DFT results

## BaDyMn2O6 (Cmmm)
PBE+U results
energy of formation: -2.71 eV per atom

## Ga5Al3As2Sb6 (Pm)
DFT-PBEsol results
energy of formation: -0.14 eV per atom

## tetragonal TiZrHf2O8 (P-42m, no. 111)
SevenNet-0 (machine-learned potential) results
energy of formation: -3.38 eV per atom

## rhombohedral AgScSe2 (R3m, no. 160)
DFT-PBE results
energy of formation: -1.11 eV per atom

## BaZrIn6 (P4/mmm)
DFT-PBE results
energy of formation: -0.23 eV per atom

## trigonal Pb3Si2C3 (P3m1, no. 156)
DFT-PBEsol results
energy of formation: 0.95 eV per atom

## wurtzite InSb (P63mc), started as wurtzite
PBE+D4 results
energy of formation: -0.03 eV per atom
observed: InSb (F-43m): formation enthalpy = -7.44 kcal/mol, or -0.161 eV/atom (298 K)

## cubic AlGaW6 (Pm-3, no. 200)
DFT (LDA) results
remark: doubtful: it includes the strain energy of another functional's geometry
energy of formation: -0.05 eV per atom

## rhombohedral VSc4N5 (R-3m, no. 166)
DFT-PBE results
remark: doubtful: it includes the strain energy of another functional's geometry
energy of formation: -1.79 eV per atom

## tetragonal VTaS5 (I4mm, no. 107)
DFT-PBE results
energy of formation: -0.42 eV per atom

## rhombohedral PdPt4 (R-3m, no. 166)
SCAN results
remark: doubtful: it includes the strain energy of another functional's geometry
energy of formation: 0.00 eV per atom

## TaVSe5 (P2/m)
DFT-PBEsol results
energy of formation: -0.30 eV per atom

## tetragonal Mg4CdSe5 (I-4m2, no. 119)
DFT-PBEsol results
energy of formation: -1.08 eV per atom

## TiPtS2Se2 (P2/m)
DFT-PBEsol results
remark: doubtful: it includes the strain energy of another functional's geometry
energy of formation: -0.74 eV per atom

## monoclinic SnGe2Si3N8 (C2, no. 5)
PBE+D3(BJ) results
remark: doubtful: it includes the strain energy of another functional's geometry
energy of formation: -0.55 eV per atom

## Ge2C3 (R3m)
SCAN results
remark: doubtful: it includes the strain energy of another functional's geometry
energy of formation: 0.81 eV per atom

## NiAs-type MoN (P63/mmc, no. 194)
DFT-PBE results
remark: doubtful: it includes the strain energy of another functional's geometry
energy of formation: -0.13 eV per atom
observed: MoN (phase not stated): formation enthalpy = -17 kcal/mol

## CsRbI8 (Pc)
PET-OMat-S (machine-learned potential) results
energy of formation: -0.82 eV per atom

## monoclinic PtIrMn3Mo3 (Pm, no. 6)
vdW-DF-C09 results
remark: doubtful: it includes the strain energy of another functional's geometry
energy of formation: -0.09 eV per atom

## tetragonal BaGeH4 (P4/nmm, no. 129)
DFT (LDA) results
remark: doubtful: it includes the strain energy of another functional's geometry
energy of formation: -0.23 eV per atom

## tetragonal TiSiO4 (P4122, no. 91)
DFT-PBE results
energy of formation: -2.90 eV per atom

## La2FeAlO6 (P4/mmm)
DFT-PBEsol results
energy of formation: -2.96 eV per atom

## orthorhombic Ga3NPAs (Imm2, no. 44)
PET-OMAD-S (machine-learned potential) results
energy of formation: -0.23 eV per atom

## tetragonal SnCuO2 (P4/nmm, no. 129)
DFT-r2SCAN results
remark: doubtful: it includes the strain energy of another functional's geometry
energy of formation: -0.94 eV per atom

## In4TeSe2S (P3m1)
DFT-r2SCAN results
remark: doubtful: it includes the strain energy of another functional's geometry
energy of formation: -0.60 eV per atom

## L10 NiFe (P4/mmm)
DFT-PBE results
energy of formation: -0.06 eV per atom

## orthorhombic Zn3In3Lu2 (Pmm2, no. 25)
DFT (LDA) results
remark: doubtful: it includes the strain energy of another functional's geometry
energy of formation: -0.30 eV per atom

## orthorhombic Zr2HfSiO8 (Pmm2, no. 25)
SevenNet-l3i5 (machine-learned potential) results
energy of formation: -2.89 eV per atom

## cubic Cd2Co3C (P4332, no. 212)
DFT-PBE results
energy of formation: 0.46 eV per atom

## trigonal Zn2Cd3MgO6 (P3m1, no. 156)
MACE-MPA-0 (machine-learned potential) results
energy of formation: -1.51 eV per atom

## BiNbO4 (Cmmm)
DFT-r2SCAN results
remark: doubtful: it includes the strain energy of another functional's geometry
energy of formation: -2.08 eV per atom

## orthorhombic Sn2In3Ni3 (Pmm2, no. 25)
optB88-vdW results
energy of formation: 0.19 eV per atom